First-principles data

With DFT-PBEsol, we obtain for randomly placed interstitial C atoms in WSi2 in I4/mmm (3.2 per 100 lattice sites) (remark: the interstitials may not be on their most stable site) a density of 9.79 g/cm³ and a volume change from the perfect crystal with as many sites (uncertain by 0.5 points or more) of 2.1 %. Calculations on amorphous solid Sc₂₀Al₈₀ (melt-quenched) with DFT-PBEsol (remark: a learned potential made the glass) yield a density of 2.85 g/cm³. With r2SCAN+rVV10, we obtain for tetragonal (P42/nmc) HfO2 with La on 12.5% of the cation sites, Ti on 6.25% of the cation sites and compensating vacancies on 3.12% of the O sites (stress-free, one quasi-random Hf26La4Ti2O62 cell) (remark: the tetragonal cell is distorted, and is tetragonal only on average) a density of 9.563 g/cm³ and an effective polar phonon frequency of 244 cm-1. Calculations on tetragonal (P42/nmc) ZrO2 with Y on 12.5% of the cation sites and compensating vacancies on 3.12% of the O sites (stress-free, one quasi-random Zr28Y4O62 cell) with r2SCAN+rVV10 yield a density of 5.980 g/cm³ and an effective polar phonon frequency of 243 cm-1. Calculations on randomly placed Al vacancies in Al3Zr in Pm-3m (5.8 per 100 lattice sites, or 8% of the Al sites) with DFT-PBEsol yield a density of 4.13 g/cm³ and a volume change from the perfect crystal with as many sites (uncertain by 0.5 points or more) of -1.3 %. Calculations on tetragonal Hf₀.₅Zr₀.₅O₂ (P42/nmc) (clamped to the polar phase's (011) plane at 0% biaxial strain, in its own lowest orientation, one quasi-random Hf16Zr16O64 cell) with r2SCAN+rVV10 yield a density of 8.256 g/cm³ and an effective polar phonon frequency of 165 cm-1. Calculations on P42/nmc tetragonal HfO₂ containing 6.25% aluminum and 6.25% tantalum on the metal sites (stress-free, one quasi-random Hf28Al2Ta2O64 cell) with r2SCAN+rVV10 (remark: the tetragonal cell is distorted, and is tetragonal only on average) yield a density of 10.059 g/cm³ and an effective polar phonon frequency of 278 cm-1. Calculations on C-doped polar orthorhombic Hf₀.₅Zr₀.₅O₂ (Pca2₁) with C on 6.25% of cation sites (stress-free, one quasi-random Hf15Zr15C2O64 cell) with r2SCAN+rVV10 yield a density of 7.885 g/cm³ and an effective polar phonon frequency of 318 cm-1.